Mn$_4$Pd$_7$Au (space group P$\bar{1}$, no. 2) by r2SCAN => average QTAIM atomic volume of Mn 11.5 Å^3, average QTAIM atomic volume of Pd 16.8 Å^3, average QTAIM atomic volume of Au 17.9 Å^3
Nb$_5$Ga$_2$Ge (space group I4/mcm, no. 140) by r2SCAN => average QTAIM atomic volume of Nb 16.3 Å^3, average QTAIM atomic volume of Ga 17.9 Å^3, average QTAIM atomic volume of Ge 17.2 Å^3
Pd$_3$PtBi$_2$ (space group Immm, no. 71) by r2SCAN => average QTAIM atomic volume of Pd 17.4 Å^3, average QTAIM atomic volume of Pt 18.7 Å^3, average QTAIM atomic volume of Bi 22.2 Å^3
Hf$_2$CN (space group P4/mmm, no. 123) by r2SCAN => average QTAIM atomic volume of Hf 11.0 Å^3, average QTAIM atomic volume of C 13.7 Å^3, average QTAIM atomic volume of N 12.4 Å^3
Mg$_3$RhIn (space group C2/m, no. 12) by r2SCAN => average QTAIM atomic volume of Mg 7.7 Å^3, average QTAIM atomic volume of Rh 38.5 Å^3, average QTAIM atomic volume of In 39.7 Å^3
CoNi$_{14}$Cu (space group Amm2, no. 38) by r2SCAN => average QTAIM atomic volume of Co 10.4 Å^3, average QTAIM atomic volume of Ni 10.6 Å^3, average QTAIM atomic volume of Cu 10.5 Å^3
K$_2$Sm$_2$IrO$_7$ (space group R$\bar{3}$c, no. 167) by r2SCAN => average QTAIM atomic volume of K 17.3 Å^3, average QTAIM atomic volume of Sm 15.6 Å^3, average QTAIM atomic volume of Ir 10.3 Å^3, average QTAIM atomic volume of O 13.8 Å^3
C$_{10}$H$_{10}$N$_4$O$_3$ (space group C2, no. 5) by r²SCAN+rVV10 => average QTAIM atomic volume of C 8.6 Å^3, average QTAIM atomic volume of H 4.9 Å^3, average QTAIM atomic volume of O 16.9 Å^3, average QTAIM atomic volume of N 13.2 Å^3
CaYIn (space group P6$_3$/mmc, no. 194) by r2SCAN => average QTAIM atomic volume of Ca 16.3 Å^3, average QTAIM atomic volume of Y 21.2 Å^3, average QTAIM atomic volume of In 50.0 Å^3
NaTl$_2$PuI$_6$ (space group R3, no. 146) by r²SCAN+U => average QTAIM atomic volume of Na 10.6 Å^3, average QTAIM atomic volume of Tl 35.7 Å^3, average QTAIM atomic volume of Pu 23.0 Å^3, average QTAIM atomic volume of I 54.7 Å^3
AgPdPt$_2$O$_6$ (space group Cmmm, no. 65) by r2SCAN => average QTAIM atomic volume of Ag 14.8 Å^3, average QTAIM atomic volume of Pd 15.6 Å^3, average QTAIM atomic volume of Pt 12.8 Å^3, average QTAIM atomic volume of O 10.1 Å^3
CaCo$_2$P$_2$ (space group P$\bar{3}$m1, no. 164) by r2SCAN => average QTAIM atomic volume of Ca 12.9 Å^3, average QTAIM atomic volume of Co 12.6 Å^3, average QTAIM atomic volume of P 19.9 Å^3
TiMo$_3$As$_4$ (space group Pm, no. 6) by r2SCAN => average QTAIM atomic volume of Ti 10.1 Å^3, average QTAIM atomic volume of Mo 15.0 Å^3, average QTAIM atomic volume of As 19.2 Å^3
Rb$_2$AuCdO (space group P2$_1$/m, no. 11) by r²SCAN+rVV10 => average QTAIM atomic volume of Rb 27.6 Å^3, average QTAIM atomic volume of Au 37.1 Å^3, average QTAIM atomic volume of Cd 23.0 Å^3, average QTAIM atomic volume of O 20.3 Å^3
La5Pd2Au2 (space group Cmce) by r2SCAN => average QTAIM atomic volume of La 24.4 Å^3, average QTAIM atomic volume of Pd 29.4 Å^3, average QTAIM atomic volume of Au 35.5 Å^3
kappa-phase Hf$_9$Mo$_4$As by r2SCAN => average QTAIM atomic volume of Hf 18.6 Å^3, average QTAIM atomic volume of Mo 22.2 Å^3, average QTAIM atomic volume of As 25.1 Å^3
Ag$_6$AuZn$_2$ (space group C2/m, no. 12) by r2SCAN => average QTAIM atomic volume of Ag 17.4 Å^3, average QTAIM atomic volume of Au 20.1 Å^3, average QTAIM atomic volume of Zn 12.6 Å^3
TiNi2Ru (space group P4/mmm) by r2SCAN => average QTAIM atomic volume of Ti 8.8 Å^3, average QTAIM atomic volume of Ni 12.2 Å^3, average QTAIM atomic volume of Ru 16.2 Å^3
MgPt$_3$Ga$_3$ (space group R$\bar{3}$, no. 148) by r2SCAN => average QTAIM atomic volume of Mg 5.5 Å^3, average QTAIM atomic volume of Pt 22.5 Å^3, average QTAIM atomic volume of Ga 13.6 Å^3
Nb$_4$V$_2$C$_3$P$_3$ (space group C2/c, no. 15) by r2SCAN => average QTAIM atomic volume of Nb 11.8 Å^3, average QTAIM atomic volume of V 8.8 Å^3, average QTAIM atomic volume of C 11.6 Å^3, average QTAIM atomic volume of P 18.1 Å^3
NaVTe$_2$ (space group C2/m, no. 12) by r²SCAN+rVV10 => average QTAIM atomic volume of Na 9.8 Å^3, average QTAIM atomic volume of V 12.3 Å^3, average QTAIM atomic volume of Te 40.6 Å^3
LiIn$_2$CrBr$_6$ (space group P2$_1$/c, no. 14) by r²SCAN+U+rVV10 => average QTAIM atomic volume of Li 3.9 Å^3, average QTAIM atomic volume of In 29.2 Å^3, average QTAIM atomic volume of Cr 10.2 Å^3, average QTAIM atomic volume of Br 33.2 Å^3
YNiSiN (space group P4/nmm, no. 129) by r2SCAN => average QTAIM atomic volume of Y 13.6 Å^3, average QTAIM atomic volume of Ni 13.5 Å^3, average QTAIM atomic volume of Si 11.2 Å^3, average QTAIM atomic volume of N 15.8 Å^3
LaSc2Au4Zn (space group R-3m) by r2SCAN => average QTAIM atomic volume of La 22.9 Å^3, average QTAIM atomic volume of Sc 11.2 Å^3, average QTAIM atomic volume of Au 27.4 Å^3, average QTAIM atomic volume of Zn 14.1 Å^3
NiTi$_4$(PO$_4$)$_6$ (space group R$\bar{3}$, no. 148) by r²SCAN+U => average QTAIM atomic volume of Ni 10.5 Å^3, average QTAIM atomic volume of Ti 6.8 Å^3, average QTAIM atomic volume of P 2.8 Å^3, average QTAIM atomic volume of O 15.6 Å^3
Y$_2$ZrRh$_2$ (space group Immm, no. 71) by r2SCAN => average QTAIM atomic volume of Y 16.9 Å^3, average QTAIM atomic volume of Zr 20.3 Å^3, average QTAIM atomic volume of Rh 28.4 Å^3
ordered YZn$_2$Ga$_{0.5}$Al$_{1.5}$ (space group P$\bar{4}$m2, no. 115) by r2SCAN => average QTAIM atomic volume of Y 16.8 Å^3, average QTAIM atomic volume of Zn 22.1 Å^3, average QTAIM atomic volume of Ga 19.9 Å^3, average QTAIM atomic volume of Al 13.3 Å^3
K$_2$La$_2$PaS$_6$ (space group C2/m, no. 12) by r²SCAN+rVV10 => average QTAIM atomic volume of K 22.2 Å^3, average QTAIM atomic volume of La 21.5 Å^3, average QTAIM atomic volume of Pa 20.4 Å^3, average QTAIM atomic volume of S 36.2 Å^3
ScHf$_2$NbCo$_8$ (space group R3m, no. 160) by r2SCAN => average QTAIM atomic volume of Sc 10.1 Å^3, average QTAIM atomic volume of Hf 13.6 Å^3, average QTAIM atomic volume of Nb 14.9 Å^3, average QTAIM atomic volume of Co 13.6 Å^3
Sc$_6$Fe$_2$Zn (space group Immm, no. 71) by r2SCAN => average QTAIM atomic volume of Sc 15.2 Å^3, average QTAIM atomic volume of Fe 27.8 Å^3, average QTAIM atomic volume of Zn 34.1 Å^3
Cs$_4$(SH)$_2$Se (space group I4/mmm, no. 139) by r²SCAN+rVV10 => average QTAIM atomic volume of Cs 38.2 Å^3, average QTAIM atomic volume of H 5.8 Å^3, average QTAIM atomic volume of Se 49.0 Å^3, average QTAIM atomic volume of S 34.5 Å^3
K$_3$CaPu$_2$O$_6$ (space group C2/m, no. 12) by r²SCAN+U => average QTAIM atomic volume of K 19.0 Å^3, average QTAIM atomic volume of Ca 12.2 Å^3, average QTAIM atomic volume of Pu 17.6 Å^3, average QTAIM atomic volume of O 16.1 Å^3